First-principles data

compound  system  method  B–H bond length at the defect [Å]
wurtzite beryllia  pair made of substitutional boron on the beryllium site and the hydrogen interstitial, charge state -2, C1 symmetry  HSE06 at r2SCAN's lattice  1.140